Computed values

Pb3AsPO8 [R3m, rhombohedral]; rev-vdW-DF2; electron effective mass 0.61 electron masses
RbLi3O2 [P-3m1]; r2SCAN+D3(BJ); electron effective mass 0.53 electron masses
SnTiSr2O6 [P4mm, tetragonal], +2.25% biaxial strain in (001), no Poisson relaxation; DFT (LDA) (remark: doubtful); electron effective mass 0.66 electron masses
M'-TaYO4, biaxial ε∥ = -2.25%, (001) plane; DFT (PBE); electron effective mass 1.85 electron masses
TiSiO4 [I41md]; DFT (r2SCAN); electron effective mass 2.23 electron masses
GeSiO4 [Cc, monoclinic], biaxial ε∥ = -2.4%, (001) plane; DFT (LDA); electron effective mass 0.62 electron masses
MoSeS [C2/m], +1% biaxial strain in the (100) plane; DFT (LDA) (remark: doubtful); electron effective mass 0.63 electron masses
Mg3HgSTe3 [Pmm2], +0.5% uniaxial strain along [100]; LAK; electron effective mass 0.23 electron masses